Br5 In1 Na4 in I4/m, (1 0 0)-oriented surface, slab thickness = 4.8 Å; PBEsol; EA: 2.49 eV
GaBiTe2 in R-3m, (10-10) surface, 7.6 Å film; LDA; EA: 4.46 eV
ZnGeO$_{3}$ ilmenite, (10$\bar{1}$1)-oriented surface, slab thickness = 4.1 Å; HSEsol; EA: 3.60 eV
Ba1 Sn5 Te6 in C2/m, (0 1 0)-oriented surface, slab thickness = 13.6 Å; r2SCAN+SOC; EA: 4.33 eV
Na2HgSe2 in I4/mmm, (110) surface, 9.0 Å film; TASK; EA: 2.54 eV
ordered Hf$_{0.5}$Zr$_{0.25}$Ti$_{0.25}$Se$_{2}$ in P2, two-dimensional (2D) nanosheet, 1-layer slab; SOGGA; EA: 5.20 eV
perovskite NaCoF$_{3}$, (1 0 0)-oriented surface, slab thickness = 11.2 Å; HSE06 (remark: not the ground state); EA: 2.15 eV
Al1 As2 In2 Sb1 in Cm, (0 1 0)-oriented surface, slab thickness = 10.8 Å; HSE06; EA: 3.88 eV